First-principles data

Formula & Space group & System & Functional & Total magnetic moment per atom [μB per atom] \\
\hline
MnFe$_4$Co$_2$Ni$_3$ & P4mm & on the lattice of MnFe4Pd2Ni3 & DFT (PBE) & 1.96 \\
PtPdFe$_2$ & P4mm & - & DFT (PBE) & 1.56 \\
Ba$_2$NiB$_6$O$_{12}$ & R-3 & - & DFT (r2SCAN) & 0.10 \\
SrV$_6$O$_{16}$ & Amm2 & - & DFT (r2SCAN) & 0.00 \\
ZrFe$_4$Al$_8$ & I4/mmm & spins alternating (110) planes & LAK & 0.00 \\
FeRu & Pm-3m & - & RPBE & 0.00 \\
Fe$_5$Co$_3$Pt$_2$ & P4/mmm & -3% biaxial strain in the (001) plane & DFT (PBEsol) & 1.89 \\
ordered FeS$_{0.25}$Te$_{0.75}$ & Pmm2 & - & DFT (r2SCAN) & 1.23 \\